First-principles data

fluorinated (001) surface of monoclinic HfO2 with a bridging F coverage of 7.6 nm⁻², surface Hf atom (bonded to 4 O and 2 F, and to O of the adsorbate; 1.0 Å below the adsorbate-free surface's top heavy atom) beside intact adsorbed iPrOH, adsorbate coverage of 0.95 per nm²
functional: r2SCAN+rVV10
remark: one of several forms of this termination; the surface is metastable, as it has a lower form
d_min(Hf–O): 1.94 Å
maximum bond distance r_max(Hf–O): 2.27 Å
d_min(Hf–F): 2.10 Å
maximum bond distance r_max(Hf–F): 2.17 Å
Hf–O bond length to the adsorbate: 2.23 Å